Simulation summary

one added water molecule (whole or as two hydroxyls) in amorphous In-Ga oxide (In:Ga = 3:1), at a site beside a void where it rests at charge 0 as two hydroxyls, with O bonded to In at 2.15 Å, In at 2.24 Å, In at 2.39 Å, and O bonded to In at 2.24 Å, In at 2.27 Å, Fermi level at the conduction band minimum, against water vapour by HSE06 (relaxed in HSE06) (remark: a learned potential made the glass; not checked against measurements, and a related check on crystals missed; without dispersion; one site in one model) → E_f (q = 0) -0.58 eV
Mo(PhMe) adsorbed on Mo(110) by r2SCAN+rVV10//rev-vdW-DF2 (remark: the same calculation in rev-vdW-DF2 missed its lab check) → formation energy relative to Mo(s), CH4(g) and H2(g) 6.18 eV